Computed values

With GGA-PBEsol, we obtain for ordered W$_{0.5}$Mo$_{0.5}$Ge$_{0.5}$Si$_{1.5}$ (#123) an incompressibility of 215 GPa. Calculations on Nb6IrAl (Pm-3) with GGA-PBEsol yield an incompressibility of 205 GPa. With MACE-MPA-0 (machine-learned potential), we obtain for ordered Sn$_{0.25}$Si$_{0.75}$Pb (#38) an incompressibility of 36 GPa. Calculations on L21 ScPt$_2$In with GGA-PBEsol yield an incompressibility of 161 GPa. Calculations on Mg$_2$Y (#139) with HSE yield an incompressibility of 40 GPa. Calculations on CaCuRuSi$_2$ (#119) with GGA-PBEsol yield an incompressibility of 119 GPa. With GGA-PBEsol, we obtain for ordered BeCd$_{0.5}$Zn$_{1.5}$Se$_3$ (#156) an incompressibility of 65 GPa. Calculations on SrGaAlTe$_4$ (#125) with GGA-PBEsol yield an incompressibility of 28 GPa. With GGA-PBEsol, we obtain for PbCdSn$_2$Te$_4$ (#12) an incompressibility of 48 GPa. With PET-MAD-S 1.6 (machine-learned potential), we obtain for Cd2ZnSe2Te (P3m1) an incompressibility of 47 GPa. With HISS, we obtain for Mo3Ni (Pm-3n) an incompressibility of 291 GPa. With PET-OMAD-S (machine-learned potential), we obtain for KRhSe$_2$ (#166) an incompressibility of 55 GPa. Calculations on NaCa$_2$SbO (#123) with GGA-PBEsol yield an incompressibility of 57 GPa. Calculations on Ba$_2$LaAgF$_8$ (#139) with PET-MAD-S 1.6 (machine-learned potential) yield an incompressibility of 64 GPa. Calculations on BaAgBr$_3$ (#12) with PET-OMat-S (machine-learned potential) yield an incompressibility of 20 GPa. With HSE, we obtain for ZrZn$_7$ (#225) an incompressibility of 77 GPa. Calculations on Ga3NSbAs (Cc) with GGA-PBEsol yield an incompressibility of 78 GPa. With PET-OMAD-S (machine-learned potential), we obtain for In4Te3N (Pm-3m) an incompressibility of 52 GPa. With rVV10, we obtain for hexagonal VWS2Te2 (P-6m2, #187) an incompressibility of 44 GPa. Calculations on Co$_2$Al$_3$ (#164) with optB88-vdW yield an incompressibility of 140 GPa. Calculations on La$_2$RhPd (#38) with PET-OMat-S (machine-learned potential) yield an incompressibility of 69 GPa. With PET-OMat-S (machine-learned potential), we obtain for TiTaNbAl5 (P4/mmm) an incompressibility of 124 GPa. Calculations on ScCu4Cd (F-43m) with HSE yield an incompressibility of 107 GPa. Calculations on HfTe$_2$ (hafnium(IV) telluride) (#164) with GGA-PBEsol yield an incompressibility of 28 GPa.